Calculated properties

Task: estimate the DFT-HSE06 result for P at the O position (5-fold site) in perovskite YTiO3 (Pnma, No. 62) (1-in-24 replacement) (remark: doubtful: it includes the strain energy of another functional's geometry).
Answer: substitutional energy 6.6 eV

Task: estimate the HSEsol result for the (100) surface of CaNiO3 (I4/mcm) (5.0 Å film).
Answer: total magnetic moment per atom 0.0 μB/atom

Q: What does TM give for neutral interstitial H in orthorhombic Nb2 Ta1 (Cmmm, No. 65) (supercell size: 24 atoms, chemical potential limit: Ta-rich) (remark: doubtful: it includes the strain energy of another functional's geometry)?
A: The energy of formation is -0.5 eV.

Q: What does DFT-r2SCAN give for rhombohedral As2 Au1 Cs5 (R-3m, No. 166)?
A: The hole conductivity effective mass (directional harmonic mean) is 0.774 m_0, the Voigt–Reuss–Hill shear modulus is 6.15 GPa, the Young's modulus (Voigt–Reuss–Hill average) is 16.48 GPa, the C11 is 29.66 GPa, the C12 is 15.26 GPa and the C13 is 6.14 GPa.

Q: What does PET-OMAD-S (machine-learned potential) give for triclinic Cl1 Mo3 S7 Zr1 (P1, No. 1) (far configuration) (remark: doubtful: it includes the strain energy of another functional's geometry)?
A: The pairwise interaction energy ΔE_int (positive = repulsive) is 1.615 eV.

Task: estimate the WC result for the (101) surface plane of tetragonal Mg1 Pt5 Zn4 (P4/mmm, No. 123) (t_film = 8.5 Å).
Answer: WF 4.1 eV

Task: estimate the DFT-r2SCAN result for Ir at the Cu position in T′-phase La2CuO4 (1-in-5 replacement) (remark: doubtful: the run may have ended in a false, metastable or unconverged electronic or spin state).
Answer: substitutional energy 0.8 eV

Q: What does DFT-r2SCAN give for orthorhombic Bi2 Cu2 Hf1 O4 S1 Se1 (Cmcm, No. 63)?
A: The theoretical density is 9.120 g cm⁻³, the average nearest-neighbor distance is 2.309 Å, the lattice constant a is 5.291 Å, the lattice parameter b is 23.41 Å, the unit cell dimension c is 5.284 Å and the average distance d_avg from Se to the 4 nearest atoms is 2.487 Å.

Q: What does v2-sregTM give for a (110) film of Ag1 Au1 Hf1 (about 8 Å thick, with mercury in place of the outermost silver)?
A: The density of states within about 0.2 eV of the Fermi energy is 0.658 states/eV per atom.

Q: What does DFT-HSE06 give for Sb at the Ge position (6-fold site) in rhombohedral Al6 Ge5 (R-3c, No. 167) (1-in-30 replacement) (remark: doubtful: the cell isn't fully relaxed)?
A: The computed maximum gap around the Fermi energy is 0.876 eV and the computed HOMO-LUMO energy gap ΔEHL is 0.000 eV.

Q: What does GFN1-xTB (tight binding) give for a sheet of S2 Se2 Ti1 Zr1 (remark: doubtful: the cell and its end members may not have kept one structure)?
A: The mixing enthalpy ΔH_mix with respect to TiSSe and ZrSSe in the same 2D structure is -39.26 meV per atom.

Q: What does SOGGA give for a neutral Zr monovacancy (6-fold site) in trigonal Hf2 N4 Zr3 (P-3m1, No. 164) (supercell of 36 atoms)?
A: The density of states within about 0.4 eV of the Fermi energy is 0.380 states/eV per atom.